Formula  Space group  System  Functional  Remark  Volume [Å³/atom]
Sr2SSe  R-3m  -  r2SCAN-L  -  29
Sr2Pd2Au2Si3Ge  C2  -  r2SCAN+SOC  -  19
MgInF6  Fm-3m  -  HSE06  -  16
VCr2  I4/mmm  -  r2SCAN  -  12
Pb2Sn2CdTe5  P3m1  -  PBEsol  -  33
Au4AgIn  C2/m  +1.6% uniaxial strain along [001]  r2SCAN  -  18
Ag2ZnSiSe3S  Pmn2_1  -  PET-OMat-S+D3(BJ) (machine-learned potential)  -  23
Al3As2Sb  P3m1  -  r2SCAN  -  25
Ca4OS3  Pmn2_1  -  PET-MAD-S 1.6 (machine-learned potential)  -  25
Ca3Al2As4  C2/c  (010)-plane biaxial strain: -1.2%  PBEsol  -  23
K3F2Br  Immm  uniaxial strain ε = +4.5% along [100]  r2SCAN  -  26
Cu5InF8  I-4  -  vdW-DF2  doubtful: it relaxed to a cell whose proportions differ from the given one's by over 8%  13